Simulation summary

1. gas-phase DEA reaction ReO2Cl3 + e⁻ → ReOCl3⁻ + O: ωB97M-V//ωB97X-D3(BJ) (remark: not checked against measurements; far from the other functionals) thermochemical threshold at 0 K 1.40 eV
2. gas-phase DEA reaction CrS2 + e⁻ → CrS + S⁻: CCSD(T)//ωB97X-D3(BJ) (remark: not checked against measurements; some of this molecule's thresholds have a large triples correction) thermochemical threshold at 0 K 1.34 eV